First-principles data

TaNbCN in Pm was studied in DFT-PBEsol, where its DOS within ~0.4 eV of E$_{F}$ equals 0.505 states/eV per atom.